First-principles data

crystal	symmetry	case	functional	remark	result
protonolysis reaction RuOF3I(g) + HI(g) → RuOF2I2(g) + HF(g)	-	-	ωB97X-D3(BJ)	-	interatomic distance R(Ru-I) of the newly created bond in the first product 2.55 Å; MBO(Ru–I) for the new bond in the first product 1.11; Hirshfeld stockholder charge on the first product's ruthenium atom 0.70 e; length of the newly formed H–F bond in the second product 0.93 Å; H–F Mayer bond order in the second product (new bond) 0.97
free sheet of graphene	-	one impact of a neutral 25 eV Ne atom, incident along the normal, aimed at a point 0.1 Å from the highest C atom, on a line that passes 0.10 Å from C at the top and 1.36 Å from C at the top, slab at 0 K, at the moment of the greatest force on the projectile	r2SCAN meta-GGA	not checked against measurements; one trajectory, not a mean	system potential energy measured from that of the unperturbed target and the free projectile 15.35 eV
elementary step CH3CH2I* → CH3CHI* + H* on CO-covered Rh(111) with 9.9 preadsorbed CO per nm²	-	1.01 nm² cell	rev-vdW-DF2	-	carbon-hydrogen distance in the activated complex (bond being broken) 1.62 Å; imaginary frequency of the transition state (magnitude, rigid slab) 790 cm-1; total net Bader charge of the adsorbed species in the TS geometry 0.46 e; ZPE correction to the forward barrier -0.15 eV
Ga3AlP4 (gallium aluminum phosphide)	No. 215	Co interstitial (Co_i), an ordered alloy, in the growth that favours it most, with chemical potentials relative to the elements of -0.33 eV for Co	r2SCAN with HSE06 band edges	a lower state may be missing; an unsure finite-size correction; not checked against measurements	ΔEf(q = +3) with the Fermi energy at the VBM 1.98 eV
V_N–H complex near the Al2O3/GaN(0001) interface	-	0.9 Å into the GaN from interface 2, the N face, (000-1), of GaN against Al2O3	HSE06 hybrid DFT	one site in one model; a lower state of another sort isn't counted; the passivant doesn't stay bonded at the defect; an unsure charge correction; not checked against measurements	binding energy of H relative to a free H atom (positive if bound), charge state +3 before and after binding 3.44 eV; hydrogen binding energy referenced to the free atom (Fermi energy at the GaN valence-band maximum, positive if favourable) 4.28 eV
amorphous SiO2 with 4.1 OH/nm²	-	band of the O-H stretch of OH bonded to Hf (one mode per cell) at the reacting site after the step (O)2HfCl2* + H2O → (O)2HfCl(OH)* + HCl (earlier: HfCl4 binds at O-H and loses Cl as HCl, then the grafted group loses Cl as HCl to another O-H), 1.5 nm² cell	HSE06-D3(BJ)	not checked against measurements; one small patch, and a learned potential made the glass; the product may have lower forms	IR intensity per cell from the dynamic dipole normal to the surface 84 km/mol
B1-phase AlN with In occupying 4.17% and Gd occupying 4.17% of cation sites	-	stress-free, one quasi-random Al44In2Gd2N48 cell	r2SCAN+rVV10	the same calculation in HSE06 missed its lab check; 4f levels left out	computed energy band gap (counting any defect levels) 4.13 eV
α-Al2O3	R-3c	Pt on Al's site, charge 0, spin 1/2, about C1 symmetry, nucleus: O with 3 Al at 1.84 to 1.99 Å and 1 Pt at 2.00 Å, 2.0 Å from the atom with the most spin, mean of 2 alike	HSE06 hybrid DFT	-	p contribution to the site's PAW-sphere spin magnetisation 0.009 electrons